Computed values

[transition-state theory on optB88-vdW//r²SCAN+rVV10] Cl-capped silicon (100)-(2×1) surface, one Cl on each atom of the dimers, reaction SiH3Cl → SiH3* + Cl* (opening one of the surface's Si-Si bonds), 1.18 nm² cell, gas at 10 Pa (remark: r2SCAN+rVV10 missed its lab check on sticking probabilities; the product can fall back, so it assumes a further step that takes 1 s; with estimated vibrations): log10 of the site-normalised net rate (s⁻¹) at 150 °C, parallel reactions not considered = -31.3, log10 of the site-normalised net rate (s⁻¹) at 250 °C, parallel reactions not considered = -27.4, log10 of the site-normalised net rate (s⁻¹) at 350 °C, parallel reactions not considered = -25.0, log10 of the site-normalised net rate (s⁻¹) at 450 °C, parallel reactions not considered = -23.3
[ωB97M-V//ωB97X-D3(BJ)] gaseous RuClBr3, name: tribromochlororuthenium: GS spin multiplicity = 1